{"compound": "transition state of the gas-phase protolysis Ru(EtCp)(dmpd) + HCl → Ru(dmpd)Cl + EtCpH", "system": "singlet path; EtCpH: 1-ethylcyclopentadiene, dmpd: 2,4-dimethylpentadienyl", "method": "ωB97X-D3(BJ)", "interatomic distance R(Ru-C) of the cleaving bond [angstrom]": 2.17, "MBO of the breaking Ru–C bond": 1.88, "interatomic distance R(H-Cl) of the cleaving bond [angstrom]": 2.16, "MBO of the breaking H–Cl bond": 0.16, "r(Ru–Cl) for the bond being formed [angstrom]": 3.40, "Mayer bond order between the bond-forming Ru and Cl atoms": 0.16}
{"compound": "transition state of the gas-phase reaction Ru(C2H5)Cp(CO)2 + cyclo[OSiH2OSiH2OSiH2OSiH2] → Ru(OSiH2OSiH2OSiH2OSiH2CH2CH3)Cp(CO)2", "system": "singlet path; second reactant: a molecular model of a siloxane ring of four Si; surface modeled: silica", "method": "ωB97X-D3(BJ)", "interatomic distance R(Ru-C) of the cleaving bond [angstrom]": 3.07, "MBO of the breaking Ru–C bond": 0.08, "interatomic distance R(Si-O) of the cleaving bond [angstrom]": 1.74, "MBO of the breaking Si–O bond": 0.79, "r(Ru–O) for the bond being formed [angstrom]": 2.71, "Mayer bond order between the bond-forming Ru and O atoms": 0.11}
{"compound": "the product complex of the gas-phase protolysis Ru(EtCp)2 + HCl → Ru(EtCp)Cl + EtCpH", "system": "singlet; EtCpH: 1-ethylcyclopentadiene", "method": "ωB97X-D3(BJ)", "Ru–C distance (bond broken in the reaction) [angstrom]": 2.11, "Mayer bond order for the ruthenium–carbon bond that undergoes cleavage in the reaction": 2.33, "H–Cl distance (bond broken in the reaction) [angstrom]": 2.45, "Mayer bond order for the hydrogen–chlorine bond that undergoes cleavage in the reaction": 0.00, "Ru–Cl separation for the bond created by the reaction [angstrom]": 2.41, "Mayer bond order (MBO) of the Ru–Cl bond created during the reaction": 0.75}
{"compound": "intermediate of the gas-phase ligand exchange Ru(EtCp)2 + AlCl3 → Ru(EtCp)Cl + Al(EtCp)Cl2", "system": "on the singlet surface, new bonds made with the old ones still present", "method": "ωB97X-D3(BJ)", "Ru–C distance (bond broken in the reaction) [angstrom]": 2.13, "Mayer bond order for the ruthenium–carbon bond that undergoes cleavage in the reaction": 1.81, "Al–Cl distance (bond broken in the reaction) [angstrom]": 2.21, "Mayer bond order for the aluminum–chlorine bond that undergoes cleavage in the reaction": 0.74, "Ru–Cl separation for the bond created by the reaction [angstrom]": 2.50, "Mayer bond order (MBO) of the Ru–Cl bond created during the reaction": 0.45}